According to r²SCAN, the (210) surface plane of Nb4CoSi (niobium cobalt silicide) (P4/mcc) (ISPIN = 1) has a surface energy γ of 2.83 J/m2.
At the r²SCAN level, the (01-12) surface plane of PrNiO3 (praseodymium nickel oxide) (R-3c) shows a surface energy γ of 1.77 J/m2.
According to r²SCAN, the (11-20) surface plane of Y-Ni-Al compound Y10NiAl3 (P63/mmc) has a surface energy γ of 1.13 J/m2.
According to r²SCAN, the (112) surface plane of Sm-Ru-Ga compound Sm2Ru5Ga9 (I4/mmm) has a surface energy γ of 1.54 J/m2.
According to r²SCAN+U, the (100) surface plane of Mg14ZnMnO16 (magnesium zinc manganese oxide) (P4/mmm) has a surface energy γ of 1.01 J/m2.
According to r²SCAN, the (112) surface plane of HfZrCo4B4 (hafnium zirconium cobalt boride) (P4/mmm) (ISPIN = 1) has a surface energy γ of 2.86 J/m2.
At the r²SCAN level, the (001) surface plane of GaAl(PO4)2 (C2) shows a surface energy γ of 1.32 J/m2.
At the r²SCAN level, the (20-1) surface of La6FeTl2 (C2/m) (no spin) shows a surface energy γ of 0.60 J/m2.